Computed values

clean GaP(110), etch step SOCl2(g) → Cl (on 1 Ga) + SOCl (on 1 P) (SOCl2 breaking its S-Cl bond), periodic surface cell, 1.25 nm² in area
functional: r2SCAN+rVV10
interatomic Cl-S distance in the activated complex (bond cleaved by the reaction): 2.40 Å
lower bound on the magnitude of the transition-state imaginary frequency: 66 cm-1